According to HSE06 hybrid DFT, a vacant Hf site (Va_Hf) in baddeleyite-type HfO2 (charge -3, spin 1/2, about C1 symmetry, nucleus: Hf with 7 O at 2.06 to 2.22 Å, 3.17 Å from the atom with the most spin) (remark: this charge is never the stable one; the isotropic part lacks core polarization) has an A_iso(¹⁷⁷Hf) of -3.53 MHz and a ¹⁷⁷Hf dipolar HFC A_dip (A∥ = A_iso + 2A_dip) of -0.12 MHz.